SiH<sub>4</sub> on clean Ni(111) (coverage 1.20 per nm², reacted: split into SiH3 (on Ni) and H (on Ni), 1 Si-H bond opened) was studied in vdW-DF2, where its closest bonding distance of adsorbate Si to surface Ni equals 2.24 angstrom.

Within rev-vdW-DF2, SiH2Cl2 adsorbed on bare NiAl(110) (coverage 1.08 per nm², intact) (remark: partly dissociated, with a bond stretched by over 18%) is found to have a closest bonding distance of adsorbate Si to surface Ni of 2.27 angstrom.

Within rev-vdW-DF2, SiCl adsorbed on δ-Ni<sub>2</sub>Si(100) (b < a < c setting) with Ni termination is found to have a shortest interfacial Si–Ni bond, adsorbate Si to surface Ni of 2.35 angstrom, a shortest Si_ads–Si_surf distance of 2.44 angstrom and an intra-adsorbate Si–Cl bond length of 2.08 angstrom.

Within vdW-DF2, SiH4 adsorbed on bare NiSi(010), in the setting Pnma, whose b is the shortest axis (coverage 0.89 per nm², intact) (remark: the thin slab distorts; the surface is metastable, as it has a lower form; at best metastable, as a reacted form is lower in r2SCAN+rVV10) is found to have a closest bonding distance of adsorbate Si to surface Ni of 2.41 angstrom.